Computed values

ZnBi (space group Pbca), (001) surface, 8.3 Å film by GGA-PBE → surface energy 0.17 J/m2
Y2Ni2Al (space group Immm), (100) surface, 8.3 Å film by GGA-PBEsol → work function 3.63 eV
monoclinic RbBiO2 (space group #15), (001)-oriented surface, t_film = 7.6 Å by GGA-PBE → surface energy 0.26 J/m2
tetragonal TiZrC2 (space group #123), (110)-oriented surface, t_film = 20.5 Å by r2SCAN+D3(BJ)-ATM → density of states within about 0.2 eV of the Fermi level 0.124 states/eV per atom
rhombohedral Cs2Ga2Cl3F3 (space group #160) by GGA-PBE → volume 25.0 Å³/atom
chalcopyrite CdSnP2 (space group I-42d), (110) surface, 6.3 Å film by optB88-vdW → surface energy 0.76 J/m2
hexagonal AgAuIn2O4 (space group #187), (11-20)-oriented surface, t_film = 6.6 Å by GGA-PBEsol → work function 4.72 eV
hexagonal LiRh (space group #187), neutral Li vacancy (V_Li), 36-atom host supercell, Li-rich regime by LDA (remark: doubtful: it includes the strain energy of another functional's geometry) → formation energy 1.82 eV